compound, space group, system, functional, remark, computed widest gap in the density of states around E_F [eV], computed energy gap between occupied and unoccupied states [eV], M_tot per cell [μB], maximum local spin moment [μB]
Sr3Ga2As4, C2/c, "neutral As vacancy (site 2 of 2), 36-atom cell", DD-RSH-CAM, "doubtful: the moment doesn't fit the electron count, so bands are partly filled on this k-mesh", 0.487, 0.000, 0.750, 0.092